DFT results

According to r2SCAN-D4//ωB97X-D3(BJ), the gas-phase ion-pair formation e⁻ + Mo(NCMe)2 → Mo(NCMe)⁻ + MeCN⁺ + e⁻ (NCMe: acetonitrile) (remark: not checked against measurements; a ground state's spin is unsure) has a thermochemical reaction threshold ΔE(0 K) of 12.92 eV. According to B2GP-PLYP-D3(BJ)//ωB97X-D3(BJ), the gas-phase dissociative electron attachment e⁻ + IrCp(vtms)(CO) → Ir(vtms)(CO)⁻ + Cp (vtms: vinyltrimethylsilane) (remark: not checked against measurements) has a thermochemical reaction threshold ΔE(0 K) of 2.22 eV. According to PBE0-D3(BJ)//ωB97X-D3(BJ), the gas-phase ion-pair formation e⁻ + Mg(OH)(Me-amd) → Mg(Me-amd)⁺ + OH⁻ + e⁻ (Me-amd: N,N'-dimethylacetamidinato) (remark: not checked against measurements) has a thermochemical reaction threshold ΔE(0 K) of 8.95 eV. According to r2SCAN-D4//ωB97X-D3(BJ), the gas-phase dissociative electron attachment e⁻ + MgCp(SiMe3) → Mg(SiMe3)⁻ + Cp (remark: not checked against measurements) has a thermochemical reaction threshold ΔE(0 K) of 2.67 eV. At the B2GP-PLYP-D3(BJ)//ωB97X-D3(BJ) level, inelastic electron scattering off gas-phase MoO2Cl2(tetrahydrofuran) yielding the ion pair MoO2Cl(tetrahydrofuran)⁺ + Cl⁻ (thf: tetrahydrofuran) (remark: not checked against measurements) shows a thermochemical reaction threshold ΔE(0 K) of 6.78 eV. At the ωB97M-V//ωB97X-D3(BJ) level, the gas-phase dissociative electron attachment e⁻ + Hf(OMe)4(NMe3) → Hf(OMe)3(NMe3) + OCH3⁻ (remark: not checked against measurements) shows a thermochemical reaction threshold ΔE(0 K) of 3.73 eV. At the B2GP-PLYP-D3(BJ)//ωB97X-D3(BJ) level, the electron-induced cleavage of a free Cr(CO)4(PH3) molecule into neutral Cr(CO)4, the PH3⁺ fragment ion and 2 outgoing electrons (remark: not checked against measurements) shows a thermochemical reaction threshold ΔE(0 K) of 11.35 eV. According to B2GP-PLYP-D3(BJ)//ωB97X-D3(BJ), the gas-phase dissociative electron attachment e⁻ + Co(tBu-dad)2 → Co(tBu-dad) + tBu-dad⁻ (tBu-dad: 1,4-di-tert-butyl-1,4-diazabutadiene) (remark: not checked against measurements; a ground state's spin is unsure) has a thermochemical reaction threshold ΔE(0 K) of 2.91 eV.